Calculated properties

SevenNet-0 (machine-learned potential) predicts that BaFe2PAs [I4mm, No. 107] has a VRH shear modulus G of 31.72 GPa, an aggregate Young's modulus Y (VRH) of 81.86 GPa, an elastic stiffness coefficient c11 of 138.4 GPa, an elastic stiffness coefficient c12 of 33.16 GPa, an elastic stiffness coefficient c13 of 46.12 GPa and an elastic stiffness coefficient c33 of 75.80 GPa.